Calculated properties

With r2SCAN+rVV10, we obtain for a neutral S atom on Si's site in hydrogen-covered silicon (111) surface (1.15 nm² cell) (remark: this method missed its lab check; the dopant has lost some of that site's bonds) a ΔE_seg from layer 8 to the top layer (negative values favour segregation) of -0.19 eV and an energy of segregation from the 8th to the 4th atomic layer (negative when favoured) of -0.01 eV.